W4Mo3 (#166), +2.4% biaxial strain in the (0001) plane by r²SCAN → lattice constant a 4.579 angstrom, lattice parameter c 18.79 angstrom, crystallographic density Dx 14.94 g cm⁻³, mean nearest-neighbour distance 2.685 angstrom, smallest first-neighbour distance of molybdenum 2.685 angstrom, d_max from Mo to its first coordination shell 2.791 angstrom
RuMn2Al3 (#123) by GGA-PBEsol → volume per atom 12.8 Å³/atom